[DFT (LDA)] magnesium boron nitride in P4/mmm, tetragonal, (100) plane strained biaxially by -0.75%: computed energy band gap = 0.2 eV